{"compound": "lone N ad-atom directly on TaC(100), with no layer in between", "method": "r2SCAN+rVV10", "distance to the nearest Ta atom (at the easiest hop's saddle) [Å]": 2.00, "height above the clean surface's outermost atom (at the easiest hop's saddle) [Å]": 1.22, "Bader charge (at the easiest hop's saddle) [e]": -1.09, "magnitude of its Hirshfeld spin moment (at the easiest hop's saddle) [μB]": 0.00}